YTi2O5 [No. 31]; r2SCAN+U; volume: 12.8 Å³ per atom
Fe3RhAl4 [No. 123], (104)-oriented surface; r2SCAN; work function φ: 4.63 eV
Fe3O5 [No. 14]; r2SCAN+U; calculated smallest direct gap: 0.60 eV
CrMoO3 [No. 161]; r2SCAN; theoretical density: 6.14 g/cm^3; formation energy with respect to competing phases: 130 meV/atom; cohesive energy: 5.55 eV/atom
Cs2CaTe2 [No. 72]; r2SCAN; theoretical density: 3.68 g/cm^3; formation energy with respect to competing phases: 33 meV/atom; cohesive energy: 3.09 eV/atom
Ru3Rh [No. 221]; r2SCAN; E_f: 0.09 eV/atom
BiCu4O4 [No. 129]; r2SCAN+rVV10; theoretical density: 6.89 g/cm^3; formation energy with respect to competing phases: 142 meV/atom; cohesive energy: 4.07 eV/atom; DOS(EF): 0.39 per eV per atom
GeSe [No. 11]; optB86b-vdW; E_f: -0.23 eV/atom; vs experiment: GeSe (Pnma): formation enthalpy = -50.3 kJ/mol, or -0.261 eV/atom (298.15 K, fluorine combustion calorimetry)
ScMo2N3 [No. 194], (10-12)-oriented surface; r2SCAN; work function φ: 3.94 eV
Ni3Mo5N8 [No. 194]; r2SCAN; modulus of elasticity in shear: 122 GPa; E-modulus: 323 GPa
MnVO4 [No. 4]; r2SCAN+U; modulus of elasticity in shear: 51 GPa; E-modulus: 132 GPa
Sb2B3N3TeI [No. 155]; r2SCAN+rVV10; magnetic moment: 0.00 μB per atom
LiCuO2 [Fd-3m]; HSE06; E_f: -1.05 eV/atom
orthorhombic perovskite SrPbO3; r2SCAN+rVV10; magnetic moment: 0.00 μB per atom
WNiB [No. 189]; r2SCAN; calculated E_gap: 0.00 eV
MnWSiS6 [P1]; r2SCAN+rVV10; largest local moment: 2.87 Bohr magnetons; magnetization: 0.00 T; magnitude of the spin polarisation of the Fermi-level density of states: 0.00 %; lowest energy among non-FM spin configurations, referenced to FM: -233 meV per magnetic atom
Ag3AlP2 [No. 64]; r2SCAN+rVV10; magnetic moment: 0.00 μB per atom
CuSiO3 [Pnma]; r2SCAN; largest local moment: 0.68 Bohr magnetons; magnetization: 0.00 T; lowest energy among non-FM spin configurations, referenced to FM: -25 meV per magnetic atom
Zr2WCrB2N2 [No. 38]; r2SCAN; volume: 10.8 Å³ per atom
Sr4Ti4O11 [No. 38]; r2SCAN (remark: the magnetic order is undecided); largest local moment: 0.24 Bohr magnetons; magnetization: 0.09 T; magnitude of the spin polarisation of the Fermi-level density of states: 62 %; lowest energy among non-FM spin configurations, referenced to FM: 0.0 meV per magnetic atom
Co2N [No. 65]; PBEsol; modulus of elasticity in shear: 103 GPa; E-modulus: 274 GPa
Ru2O5 [No. 12]; r2SCAN+rVV10; calculated E_gap: 0.00 eV
CoGa2VTe6 [P63/mmc]; r2SCAN+rVV10; theoretical density: 6.26 g/cm^3; formation energy with respect to competing phases: 100 meV/atom; cohesive energy: 3.39 eV/atom; DOS(EF): 0.29 per eV per atom
BBi [No. 2]; r2SCAN+rVV10; volume: 21.9 Å³ per atom
CaAlO2 [No. 1]; r2SCAN; calculated E_gap: 0.00 eV
CuCd3O4 [No. 115]; r2SCAN+U; E_f: -1.10 eV/atom
Cr2HfGeSe6 [No. 43]; r2SCAN; largest local moment: 2.95 Bohr magnetons; magnetization: 0.30 T; lowest energy among non-FM spin configurations, referenced to FM: 18 meV per magnetic atom
MoO(OH) [No. 31]; r2SCAN+U; B0: 159 GPa
YBiSnO6 [P321]; r2SCAN+rVV10; volume: 13.4 Å³ per atom
MgMn2N2 [No. 12], (201)-oriented surface; r2SCAN; surface energy σ: 1.31 J/m2
Ca2Cu3Mn3Tc8O24 [No. 200]; HSE06; calculated smallest direct gap: 1.82 eV; theoretical density: 6.19 g/cm^3; formation energy with respect to competing phases: 41 meV/atom
Tl2SnS3 [No. 62]; r2SCAN+rVV10; B0: 21 GPa